Calculated properties

[r2SCAN+rVV10] amorphous HfO2 with 6.7 F per nm², reaction F* + HfCp(NMe2)3 → NMe2* + Hf(C5H5)F(NMe2)2 (HfCp(NMe2)3 = (cyclopentadienyl)tris(dimethylamido)hafnium), 1.19 nm² cell (remark: one patch of a glass that a learned potential made; the saddle may be that of another motion; the slab has a lower form): Hf-F distance at the transition state (a bond that the reaction forms) = 2.04 Å, N-Hf distance at the transition state (a bond that the reaction forms) = 2.10 Å, Hf-N distance at the transition state (a bond that the reaction breaks) = 3.30 Å, lower bound on the transition state's imaginary frequency = 24 cm-1